HSE06 run on BaSrRhAs [Amm2, #38] finished: calculated lowest direct bandgap = 0.50 eV, calculated band-gap energy (incl. SOC) = 0.10 eV, calculated minimum direct band gap with spin-orbit coupling = 0.51 eV
HSE06 run on HoFeTeO₆ [P3̄1c, #163] (remark: 4f levels left out) finished: calculated lowest direct bandgap = 3.92 eV, calculated band-gap energy (incl. SOC) = 3.88 eV
HSE06 run on K₃Mn₂GeCl₉ [P3̄m1, #164] finished: calculated lowest direct bandgap = 4.13 eV
HSE06 run on Ba₂NdCu₂NbO₈ [P4/mmm, #123] (remark: 4f levels left out) finished: calculated lowest direct bandgap = 2.80 eV